formula & space group & system & functional & remark & result \\
\hline
gaseous CH3C(CH2)NC(CH3)NC(CH3)CH3 & - & 10 Pa in N₂ diluent (100 Pa) & unimolecular rate theory on CCSD(T)//PBE0-D3(BJ) & the same calculation in ωB97M-V missed its lab check on main-group rates; faster routes may be missing & log10 of an upper bound on the summed rates of all one-step unimolecular decomposition channels in s⁻¹ at 100 °C -26.0; log10 of an upper bound on the summed rates of all one-step unimolecular decomposition channels in s⁻¹ at 200 °C -16.2; log10 of an upper bound on the summed rates of all one-step unimolecular decomposition channels in s⁻¹ at 300 °C -9.8; log10 of an upper bound on the summed rates of all one-step unimolecular decomposition channels in s⁻¹ at 400 °C -5.3; minimum possible temperature for the overall single-step unimolecular decomposition rate to reach 0.01 s⁻¹ 500 °C \\
Ru(EtCp)2 adsorbed on bare anatase TiO2(101) & - & associative (non-dissociative) adsorption at 0.52 nm⁻² & r2SCAN+rVV10 & - & net Bader charge of the adsorbate 0.07 e; shift in the local vacuum level above the surface upon adsorption -0.42 eV \\
H* on EtCp-precovered Ru(0001) (2.5 EtCp/nm²) & - & slab area 1.59 × 10⁻¹⁴ cm² per cell & rev-vdW-DF2 & - & nearest surface Ru distance from adsorbate H 1.89 Å \\
bare, unpassivated (1̄11) surface of the monoclinic polymorph of HfO₂ & - & surface Hf atom (bonded to 6 O and H; 0.8 Å below the adsorbate-free surface's top heavy atom; one of 2 alike) beside reacted trisilylamine (split into SiH3 (on O) and H6NSi2 (on Hf)), coverage = 0.76/nm2 & r2SCAN ΔSCF on r2SCAN+rVV10 geometries & its lab check passed, but had no case like this; its calibration, in a metal, may not carry over; other products may be lower; less sure for a transition metal in a compound & Hf 4f7/2 core-electron binding energy (CEBE) from the adsorbate-free substrate's vacuum level on a scale anchored to one measured line 21.42 eV \\
pair of neutral Kr and Lu atoms in vacuum & - & lowest-energy state found, classical scattering from the repulsive branch, as a function of c.m. collision energy & scalar-relativistic LDA & not checked against measurements & σ_MT(E = 100 eV) 5.04 Å²; σ_MT(E = 300 eV) 3.14 Å²; σ_MT(E = 1000 eV) 1.75 Å²; σ_MT(E = 3000 eV) 0.975 Å² \\
wurtzite ZnO & P63mc & N on O's site next to Sn on Zn's site, charge +1 & r²SCAN & - & mean Bader charge on 4 Zn atoms at 3.5 Å from the defect centre 1.27 e; mean Bader charge on 2 O atoms at 3.8 Å from the defect centre -1.27 e; mean Bader charge on 2 O atoms at 4.0 Å from the defect centre -1.27 e \\
N at the Mo/TiN coincidence phase boundary, (110) plane of Mo against the Ti-terminated (111) plane of TiN & - & area per solute 0.98 nm², supercell with 14:13 surface cells, rotation angle 0.8°, in-plane strains in TiN of 0.2% and -2.7% & r²SCAN & not checked against measurements; an idealized interface, with no sites tried inside the TiN & ΔE_FS of an interstitial solute, bulk Mo site to TiN fracture surface (negative if bound) -3.27 eV \\
bare Pt(111) & - & ordered monolayer of the thiol C6H6S (R-SH → RS* + ½ H2, R = phenyl), 4.28 molecules per nm², 2 per cell & optB88-vdW on rev-vdW-DF2 geometries & this kind of calculation missed its lab check; such changes were mostly too negative; noisy by about 0.05 eV & overlayer-induced change in work function ΔW -2.18 eV \\
a-In–Ga–Zn–O with cation ratio In:Ga:Zn = 1:2:1 & - & O atom (bonded to 2 In, 1 Ga and 1 Zn at 1.99 to 2.20 Å), pristine structure from quench run 1 & r²SCAN & such values missed their lab check; a learned potential made the glass & nuclear quadrupole coupling constant C_Q of ¹⁷O -2.52 MHz; η (EFG) 0.35 \\
dimerized silicon (100)-(2×1) with one Si–H bond per dimer atom & - & reaction Si-H* + SiH3(NSi2H6) → Si-SiH3* + disilazane (ligand exchange on a hydrogen-ended surface), simulation box cross-sectional area: 1.18 nm2 & HSE06-D3(BJ)//r2SCAN+rVV10 & not checked against measurements & intrinsic activation energy (adsorbed state to transition state) 1.51 eV; transition-state energy relative to the separated reactants 0.87 eV; reverse activation barrier E_a,r with respect to the adsorbed products 1.21 eV; overall activation energy (maximum energy increase from any state to any later state, including desorption) 1.51 eV \\
5-layer stack of BN in Ab Bc Ca Bc Ab stacking & - & atomic planes listed from the bottom, A/B/C for anions and a/b/c for cations & optB86b-vdW & not checked against measurements & difference in mean electrostatic potential at the atomic sites (layer 2 minus layer 1, counted from the bottom) 163.2 mV; difference in mean electrostatic potential at the atomic sites (layer 3 minus layer 2, counted from the bottom) 140.9 mV; difference in mean electrostatic potential at the atomic sites (layer 4 minus layer 3, counted from the bottom) -140.9 mV; difference in mean electrostatic potential at the atomic sites (layer 5 minus layer 4, counted from the bottom) -163.2 mV \\
gaseous MoCl4(NH2)⁻ & - & triplet, anion of: amidotetrachloromolybdenum & B2GP-PLYP-D3(BJ)//ωB97X-D3(BJ) & the singlet is spin-contaminated, so the true gap is probably about twice this & ΔE_elec(singlet − triplet) 0.38 eV \\
tungstenite (tungsten disulfide) & P6₃/mmc & Bi_S & HSE06 & not checked against measurements & max. stable charge state q 0.00 e; lowest stable charge state -1 e \\
bare (110) face of tungsten & - & reaction [C5H4N]* + Mo(PhEt)2 → [C5H4N]Mo(PhEt)* + PhEt (Mo(PhEt)2 = bis(ethylbenzene)molybdenum) at a full inhibitor layer of pyridine (bound by pyridine → C5H4N* + ½ H2; 4.7 per nm²), less one molecule per cell,, 1.48 nm² of surface per supercell & rev-vdW-DF2//r2SCAN+rVV10 & not checked against measurements; a structure isn't fully relaxed; from a constrained structure, not a true saddle; the top may be a constrained point on the way into the layer & transition-state energy relative to the separated reactants 1.83 eV \\
*CH₂NCH₂ → *CH₂NCH + *H on t-MoSi₂(112) (tetragonal phase, Si-terminated) & - & - & optB88-vdW//rev-vdW-DF2 & not checked against measurements & reaction energy for separately adsorbed reactants and products 0.28 eV \\
O vacancy with 2 neighboring O replaced by 2 N, near the a-HfO₂/a-In₂O₃ interface & - & 2.4 Å deep in a-In₂O₃, measured from interface 1 & HSE06 & one site in one model; a lower structure may be missing; not checked against measurements & passivation energy E_pass with N₂ and O₂ molecules as atom reservoirs, negative for exothermic, at mid-gap E_F of amorphous In₂O₃ 7.80 eV \\
CH₃CHCH₂* → CH₃CHCH* + H* on the Si-terminated CoSi₂(111) surface & - & - & rev-vdW-DF2 & the saddle has no imaginary mode on a rigid slab & carbon-hydrogen distance in the activated complex (bond being broken) 2.02 Å; transition-state net Bader charge of the adsorbate -1.48 e; ΔE_ZPE‡ for the forward reaction -0.10 eV \\
B2 TiRh & Pm-3m & r2SCAN structure & PBEsol & the lattice has imaginary phonons at 295 K in one or more functionals & average Fermi velocity 4.06 ×10⁵ m/s \\
cubic aluminum & Fm3̄m & fully relaxed (111)[1̄1̄2] shear deformation & r²SCAN & this method missed its lab check; in r2SCAN an instability sets in before the peak & ideal shear strength τ_max (first peak of true stress vs. strain) 6.98 GPa; ideal-strength-to-shear-modulus ratio 0.171 \\
dissociation of adsorbed CH₃NH₂ into adsorbed CH₃NH and an adsorbed H atom on Ni-terminated δ-Ni₂Si(100) (axes b < a < c) & - & - & r2SCAN+rVV10//rev-vdW-DF2 & not checked against measurements & reaction energy for separately adsorbed reactants and products 0.14 eV \\
a-In–Ga–Zn–O with cation ratio In:Ga:Zn = 1:1:2 & - & O atom (bonded to 2 In and 2 Zn at 2.01 to 2.37 Å), pristine structure from quench run 2 & LAK on r2SCAN geometries & such values missed their lab check; a learned potential made the glass & nuclear quadrupole coupling constant C_Q of ¹⁷O -2.71 MHz \\
pair of neutral Cl and Te atoms in vacuum & - & lowest-energy state found, classical scattering from the repulsive branch, as a function of c.m. collision energy & scalar-relativistic ωB97M-V & not checked against measurements & σ_MT(E = 100 eV) 4.60 Å²; σ_MT(E = 300 eV) 2.73 Å²; σ_MT(E = 1000 eV) 1.38 Å²; σ_MT(E = 3000 eV) 0.667 Å² \\
reactant complex of the gas-phase ligand exchange NiCp2 + AlCl3 → NiCpCl + AlCpCl2 & - & 2S+1 = 3 & PW6B95-D3(BJ)//ωB97X-D3(BJ) & not checked against measurements & relative enthalpy ΔH at 298 K (isolated reactants taken as zero) -40.0 kJ/mol \\
methylated amorphous SiO₂ with 2.8 × 10¹⁴ Si-CH₃/cm² and 1.4 × 10¹⁴ OH/cm² (SiOCH model) & - & reaction [C4H12NSi]* + Ru(tmm)(CO)3 → [C4H12NSi]Ru(tmm)(CO)2* + CO (Ru(tmm)(CO)3 = tricarbonyl(trimethylenemethane)ruthenium) at a full inhibitor layer of bis(dimethylamino)dimethylsilane (bound by SiMe2(NMe2)2 + H* → SiC4H12N* + C2H7N; 0.7 per nm²), 1.45 nm² slab cell, gas phase at 10 Pa & transition-state theory on rev-vdW-DF2//r2SCAN+rVV10 & not checked against measurements; an unconfirmed saddle; one patch of a glass that a learned potential made; the slab may have a lower form; with estimated vibrations & log10(net TOF / s⁻¹) at 150 °C, without competing reactions -18.3; log10(net TOF / s⁻¹) at 250 °C, without competing reactions -14.9; log10(net TOF / s⁻¹) at 350 °C, without competing reactions -12.6 \\
amorphous InGaZnO4 of low density (5.53 g/cm³) & - & O atom (neighbours Ga at 1.84 Å (which has 4 O), Ga at 1.84 Å (4 O), Zn at 1.93 Å (4 O)), defect-free, quenched sample 3, 1 eV broadening, energy scale calibrated to ZnO's measured peak & r2SCAN with half a core hole & such values missed their lab check; a learned potential made the glass & O K-edge XANES onset energy at σ = 0.25 Mb 532.70 eV; spectral centroid E_c of the oxygen K-edge absorption in the range 528 to 548 eV 539.34 eV; X-ray absorption peak energy E_p (O K edge, 1st of 4 peaks) 535.5 eV; O K-edge absorption peak energy (2nd of 4 peaks) 538.5 eV; O K-edge XAS peak energy E_peak (3rd of 4) 541.8 eV; O K-edge XANES peak energy (peak 4 of 4) 545.3 eV \\
rock-salt Al₀.₇₅Sc₀.₂₅N with 18.8% of the cations replaced by Ca and 6.25% of the N atoms removed for charge neutrality & - & 0 GPa, Al₂₇Sc₁₂Ca₉N₄₅ quasirandom supercell, single configuration & r2SCAN+rVV10 & not checked against measurements & a-axis length 4.422 Å \\
gold & - & - & PBEsol & not checked against measurements & ρ₀ × λ, isotropic constant electron mean free path 8.37 ×10⁻¹⁶ Ω m² \\
a-In–Ga–Zn–O with cation ratio In:Ga:Zn = 2:1:1 & - & Zn atom (neighbours O at 1.86, 1.87 and 1.89 Å; nearest metal Zn at 3.18 Å; 2.5 Å from the defect) at interstitial H (charge +1; as a hydroxyl; nearest metals Zn at 2.5 Å, In at 2.6 Å, In at 2.7 Å, In at 2.9 Å and In at 3.2 Å) & r²SCAN & not checked against measurements; a learned potential made the glass; without the cell's charged background, about 0.2 eV higher per unit of positive charge; with the core hole its sign may differ & Zn 1s XPS binding energy shift (initial-state approximation) referenced to the mean of all Zn sites in the defect-free film 0.18 eV; initial-state ΔBE(Zn 1s) vs. the same atom without the defect 0.64 eV \\
tetragonal (P42/nmc) HfO2 with V on 3.12% of the cation sites and N on 1.56% of the anion sites & - & stress-free, one quasi-random Hf31VO63N cell & r²SCAN & the same calculation in r2SCAN+rVV10 missed its lab check; the tetragonal cell is distorted, and is tetragonal only on average & average low-frequency dielectric constant at constant strain 29.2; smallest principal value of ε_r^S (static) 17.9; median principal value of the static relative permittivity tensor, constant strain 32.6; highest principal static relative permittivity at constant strain 37.2 \\
gas-phase reaction Zr(MeCp)2Me(OMe) → Zr(MeCp)2HMe + HCHO & - & - & r2SCAN-D4//PBE0-D3(BJ) & not checked against measurements; the saddle lies below the separated products & ΔH‡ (298 K), one step 231.3 kJ/mol \\
gas-phase negative ion formation via e⁻ + SiH₂(OH) → SiH(OH) + H⁻ & - & - & B2GP-PLYP-D3(BJ)//ωB97X-D3(BJ) & not checked against measurements & thermochemical reaction threshold ΔE(0 K) 1.86 eV \\
gas-phase CO⁺ formation via e⁻ + HfF₄(CO) → HfF₄ + CO⁺ + 2e⁻ & - & - & r2SCAN-D4//ωB97X-D3(BJ) & not checked against measurements & thermochemical reaction threshold ΔE(0 K) 14.15 eV \\